Simulation summary

At the r2SCAN+rVV10 level, Sn₂K₂Se₅ in C2/c shows a total magnetic moment per atom of 0.00 μ_B/atom. According to r²SCAN, chalcopyrite AgAlS2 in I-42d has a total magnetic moment per atom of 0.00 μ_B/atom. According to r2SCAN+rVV10, CaAs₂O₆ in P3̄1m has a total magnetic moment per atom of 0.00 μ_B/atom. At the r2SCANh level, PtAs2 in Pa-3 shows a total magnetic moment per atom of 0.00 μ_B/atom. According to B3LYP, PtZn₂₄Ca₇O₃₂ in P1 has a total magnetic moment per atom of 0.03 μ_B/atom. At the r²SCAN level, Ca₃CTe in Pm3̄m shows a total magnetic moment per atom of 0.00 μ_B/atom. At the r²SCAN level, ZnCu₂SiSe₂S₂ in Pc shows a total magnetic moment per atom of 0.00 μ_B/atom. According to r²SCAN, IrNiEr in Imma (remark: 4f moments left out) has a total magnetic moment per atom of 0.00 μ_B/atom. At the r2SCAN+rVV10 level, SnHgCu₂Te₂Se₂ in Fmm2 shows a total magnetic moment per atom of 0.00 μ_B/atom. At the r2SCAN+rVV10 level, Tl₄OTe in P2₁/m shows a total magnetic moment per atom of 0.00 μ_B/atom. At the HSE level, CuAu-ordered Ga2AsP in P-4m2 shows a total magnetic moment per atom of 0.00 μ_B/atom. According to r2SCAN+D4, BiO₄N in Pcca has a total magnetic moment per atom of 0.00 μ_B/atom. At the r²SCAN level, Cu₉SrGe₄ in I4/mcm shows a total magnetic moment per atom of 0.00 μ_B/atom. At the r²SCAN level, K2CuNbSe4 in Fddd shows a total magnetic moment per atom of 0.00 μ_B/atom. At the r²SCAN level, Ni₃Fe₅ in Cmmm shows a total magnetic moment per atom of 2.05 μ_B/atom. Experimentally, Fe0.625Ni0.375 (alloy) has a saturation moment per atom of 1.914 μB (2 K, mean moment, mainly fcc). At the r2SCAN+rVV10 level, CdAg₂SiTeS₃ in Cm shows a total magnetic moment per atom of 0.00 μ_B/atom.